Computed values

formula  space group  system  theory  bond length d of the most stretched C–C pair at a shear strain of 17.5% [Å]  bond length d of the most stretched C–C pair at a shear strain of 21% [Å]  bond length d of the most stretched C–C pair at a shear strain of 24.5% [Å]  bond length d of the most stretched C–C pair at a shear strain of 26.2% [Å]  bond length d of the most stretched C–C pair at a shear strain of 27.1% [Å]  bond length d of the most stretched C–C pair at a shear strain of 27.6% [Å]
C  #227  in shear on (111) along [-1-12], other stresses relaxed  r2SCAN  1.586  1.611  1.648  1.680  1.698  1.710